Within GGA-PBEsol, Na2FeO3 in Cmc21, orthorhombic ((001) plane strained biaxially by -0.5%) is found to have a net magnetic moment of 0.00 μB per atom.